| crystal | symmetry | case | theory | remark | electron capture barrier E$_{b}$ (classical, CCD, initial charge state q = -3) [eV] | Marcus activation energy for electron capture by the defect in charge state -3 [eV] |
|---|---|---|---|---|---|---|
| monoclinic HfO$_{2}$ | P2$_{1}$/c, #14 | Hg at the Hf position, spin-polarized, total moment 1 μB at charge state -3 and 0 μB at charge state -4, not the lowest-energy structure but a metastable one at charge state -3 | HISS | one charge is never the lowest (negative U); it has rearranged away from the named sites; such barriers missed their lab check, and real ones can be far lower | 0.01 | 0.03 |